With r²SCAN, we obtain for IrIn3 (Cmcm) a heat of formation of -0.24 eV/atom.
With r²SCAN, we obtain for rhombohedral Ta4CN3 (R3m, rhombohedral) a heat of formation of -1.08 eV/atom.
With r2SCAN+D4, we obtain for trigonal Ti2GeTe2 (P-3c1, trigonal) a heat of formation of -0.72 eV/atom.
Calculations on orthorhombic CuAg5Zn4Al2 (Pmm2, orthorhombic) with PBEsol yield a heat of formation of -0.07 eV/atom.
Calculations on rhombohedral Ba3Be2Si2 (R-3m, rhombohedral) with rev-vdW-DF2 yield a heat of formation of -0.21 eV/atom.
Calculations on monoclinic Ag11V12O36 (C2, monoclinic) with r2SCAN+U yield a heat of formation of -1.74 eV/atom.
Calculations on orthorhombic RbAgZrSeS2 (Cmcm, orthorhombic) with r2SCAN+rVV10 yield a heat of formation of -1.31 eV/atom.
Calculations on Cd2Al6Te11 (P1) with r2SCAN+rVV10 yield a heat of formation of -0.55 eV/atom.